triclinic LiNa3H4Se4 [P1, #1] was studied in HSE06, where its calculated smallest direct gap equals 3.727 eV.

Be2SeTe [I-42d] was studied in MACE-MPA-0+D3(BJ) (machine-learned potential), where its lowest Γ-point phonon frequency excluding acoustic modes (imaginary reported as negative) equals 112.4 cm-1.

monoclinic Ni2Co3Fe [P2/m, #10] was studied in r2SCAN, where its formation energy per atom equals -0.02 eV per atom.

orthorhombic WBa2O5 [Pnma, #62] (+1% strain applied along the [001] axis) was studied in PBEsol, where its lowest Γ-point phonon frequency excluding acoustic modes (imaginary reported as negative) equals 43.97 cm-1, its mean electronic dielectric constant ε_∞ equals 4.639 and its directionally averaged long-wavelength refractive index equals 2.154.

Within MS-B86bl, cubic Pt2B [Fm-3m, #225] is found to have a density of electronic states g(E) within roughly 0.2 eV on either side of the Fermi level of 0.231 states/eV per atom, a ⟨v_F⟩ of 11.98 10⁵ m/s and an E − E(Pnnm) of -35.95 meV/atom.

monoclinic ThMgIBr5 [Cm, #8] was studied in r2SCAN+rVV10 (remark: doubtful: it includes the strain energy of another functional's geometry), where its formation energy per atom equals -1.94 eV per atom.

Within r2SCAN, trigonal MoW5N6 [P3m1, #156] is found to have a formation energy per atom of -0.15 eV per atom.

Within HSE06, monoclinic ordered SrSb2.5As0.5 [Cm, #8] (remark: doubtful: it includes the strain energy of another functional's geometry) is found to have a ΔE_mix vs. C2/m SrSb3 and C2/m SrAs3 of 11.65 meV/atom.

Within DD-RSH-CAM, hexagonal germanium monoxide (GeO) [P63mc, #186] is found to have a calculated smallest direct gap of 3.385 eV.

Within PET-OMat-S (machine-learned potential), rhombohedral AlV3Nb2 [R-3m, #166] is found to have a volume of 15.4 Å³/atom.

Within HSE06, orthorhombic Mo5Nb3 [Fmmm, #69] is found to have a lowest Γ-point phonon frequency excluding acoustic modes (imaginary reported as negative) of 148.9 cm-1.

As measured, unstrained V (Im-3m) has a plasma energy of 4.92 eV (from infrared Drude fit, optical) and a plasma energy of 5.2 eV. V [Im-3m] (-1.5% uniaxial strain along [111]) was studied in PBEsol, where its ⟨v_F⟩ equals 4.078 10⁵ m/s, its directionally averaged bare plasma frequency equals 8.443 eV, its Drude plasma frequency for light polarized in the basal plane equals 8.436 eV, its c-axis Drude plasma frequency equals 8.457 eV, its direction-averaged ρλ equals 3.357 10⁻¹⁶ Ω m² and its (ρλ)_ab equals 3.346 10⁻¹⁶ Ω m².